First-principles data

TiTaN [Cmmm], +5.4% shear strain between [100] and [001]; TPSS; density of states within about 0.2 eV of the Fermi level: 0.548 states/eV per atom
MnGeS2 [C2/m, no. 12]; r2SCAN meta-GGA; net magnetic moment: 0.00 μB/atom